DFT results

| compound | space group | case | theory | remark | result |
|---|---|---|---|---|---|
| Ca2BiAs | P4/mmm, #123 | lead on the bismuth site, 1 in 8 | hybrid DFT (HSE06) | - | energy of substitution 0.4 eV |
| half-Heusler ZrRuSb | - | (110) slab, 6.6 Å film | TM | doubtful: it includes the strain energy of another functional's geometry | specific surface energy 1.7 J m⁻² |
| In7GaSe8 | P3m1 | neutral Se vacancy (site 8 of 8), 48-atom cell, from the pure elements | HSE06+D3(BJ) | doubtful: it includes the strain energy of another functional's geometry | formation enthalpy 2.8 eV |
| Rh8Ni | I4/mmm, #139 | (110) slab, 22.5 Å film | DFT (r2SCAN) | - | calculated bandgap 0.0 eV |
| Co5Pt4 | - | (110) film, about 11 Å thick ({100} on the underlying cubic axes), with Ni for the outermost Co | DFT (r2SCAN) | - | WF 5.1 eV |
| Ca2Au3Sn2 | C2/m, #12 | - | HISS | - | density of states within about 0.4 eV of the Fermi energy 0.251 states/eV per atom |
| FeCo2PtNi4 | Pmmm, #47 | neutral nickel-on-cobalt antisite defect, 32-atom cell | r2SCAN+rVV10 | - | density of states within about 0.4 eV of the Fermi energy 0.752 states/eV per atom; near-EF spin polarization -63.42 %; cell spin magnetic moment 39.37 μB; highest spin moment of any atom 3.061 μB |
| In4GaNAs4 | I-4, #82 | (100) slab, 4.5 Å film | HSE03 | - | calculated lowest direct bandgap 0.953 eV |